DFT results

Compound, Case, Theory, Remark, Result
amorphous HfO₂ with 6.7 OH per 100 Å² of surface, "reaction SiH3Cl → SiH3* + Cl*, at a gas pressure of 10 Pa, in a 1.19 nm² simulation cell", transition-state theory on optB88-vdW//r2SCAN+rVV10, "r2SCAN+rVV10 missed its lab check on sticking probabilities; a lower path may exist; an adduct forms first, over the path's highest saddle; one patch of a glass that a learned potential made", "lg(k/s⁻¹) for the reaction starting from the adsorbed state, 250 °C 12.7; log10 of the forward rate per site in s⁻¹ at 250 °C, ignoring the reverse reaction 3.7"
"methylated a-SiO₂ representing SiOCH, with surface densities of 2.8 nm⁻² for Si-CH₃ and 1.4 nm⁻² for OH", "bis(hexafluoroacetylacetonato)copper adsorbed, simulation cell cross-section 2.90 nm²", ωB97M-V//r2SCAN+rVV10, not checked against measurements; one patch of a glass that a learned potential made; the slab may have a lower form, "adsorption energy of the intact molecule, negative when bound -1.34 eV"
bare Ru(0001) slab, "RuO4 adsorbed on a full inhibitor layer of 1-hexyne (bound by BuCCH → C6H9* + ½ H2; 6.3 per nm²), less one molecule per cell,, simulation cell cross-section 1.57 nm²", optB88-vdW//r2SCAN+rVV10, "not checked against measurements; it binds more strongly between the inhibitors; the adsorbed precursor is ionized, so this holds only at about one per cell", "adsorption energy of the intact molecule, negative when bound -0.87 eV"
clean TiN (100) facet, "reaction C4H3S* + H2 → thiophene + H* at a full inhibitor layer of thiophene (bound by thiophene → C4H3S* + ½ H2; 3.9 per nm²), simulation cell cross-section 1.78 nm²", r2SCAN+rVV10, -, "dTS(H–C) of the bond formed in the reaction 1.41 Å; H-H distance at the transition state, for a bond that the reaction breaks 1.00 Å; dTS(S–Ti) of the bond cleaved in the reaction 2.73 Å; dTS(C–Ti) of the bond cleaved in the reaction 2.35 Å; lower limit of the transition-state imaginary frequency 897 cm-1; ZPE correction to the transition-state energy, relative to the separated reactants 0.08 eV"
bare W(110), "reaction [C4H12NSi]* + MoCp2H2 → H* + [C4H12NSi]MoH(C5H5)2* (MoCp2H2 = bis(cyclopentadienyl)dihydridomolybdenum) at a full inhibitor layer of bis(dimethylamino)dimethylsilane (bound by SiMe2(NMe2)2 → SiC4H12N* + C2H6N*; 1.3 per nm²), 1.48 nm² cell, gas at 10 Pa", transition-state theory on optB88-vdW//r2SCAN+rVV10, "not checked against measurements; from a constrained structure, not a true saddle; other bonds change too; with estimated vibrations", "log10 of the site-normalised net rate (s⁻¹) at 150 °C, parallel reactions not considered -25.9; log10 of the site-normalised net rate (s⁻¹) at 250 °C, parallel reactions not considered -21.1; log10 of the site-normalised net rate (s⁻¹) at 350 °C, parallel reactions not considered -17.8"
bare Cu(111) slab, "reaction [C4H9S]* + Si(OH)(OtBu)3 → OH* + [C4H9S]Si(OtBu)3 (Si(OH)(OtBu)3 = tris(tert-butoxy)(hydroxy)silane) at a full inhibitor layer of butanethiol (bound by BuSH → C4H9S* + ½ H2; 6.1 per nm²), less one molecule per cell,, simulation cell cross-section 1.48 nm²", r2SCAN+rVV10, "not checked against measurements; a surface atom is drawn up, over an unknown barrier; an inhibitor lifts off the surface, over an unknown barrier; from a constrained structure, not a true saddle", ETS relative to the separated reactants 3.51 eV; activation barrier from the adsorbed state 4.14 eV
"NiSi(010) (bare, space group Pnma, shortest axis b)", "bis(ethylcyclopentadienyl)ruthenium adsorbed on a full inhibitor layer of (dimethylamino)trimethylsilane (bound by SiMe3(NMe2) → SiC5H14N* + ½ H2; 0.9 per nm²), at a gas pressure of 10 Pa, in a 1.13 nm² simulation cell", transition-state theory on optB88-vdW//r2SCAN+rVV10, not checked against measurements; the slab has a lower form; with estimated vibrations, "log10(equilibrium coverage) of the molecularly adsorbed species at 250 °C, as a fraction of sites and with reactions neglected -1.4"